First-principles data

DFT (r2SCAN) gives a beryllium interstitial (Be$_{i}$) in monoclinic La$_2$NiGa (space group P2$_1$/m, no. 11) a change of the cell's net moment with one Be atom added of 0.00 μB.